At the PBE level, a phosphorus dopant on a selenium site (P(Se)) (next to 3 Sb) in a sheet of In1 Sb1 Se3 (8.33% P) (remark: doubtful: the moment doesn't fit the electron count, so bands are partly filled on this k-mesh) shows a total spin moment per cell of 0.572 Bohr magnetons and a largest single-site spin moment (m_max) of 0.065 Bohr magnetons.
At the MACE-MPA-0 (machine-learned potential) level, the (100) surface of TiW [Cmmm] (7.8 Å film) shows a surface energy γ of 2.47 J/m2.
At the LDA level, the (10-10) surface of wurtzite GaSb [P63mc] (14.9 Å film) shows a CBM depth below vacuum of 4.20 eV. Experiment gives GaSb (cubic, F-43m) an electron affinity of 4.06 eV (300 K).
According to HSE06, Ag3 Bi1 In2 O6 [C2/m, #12] has a calculated band gap of 2.98 eV.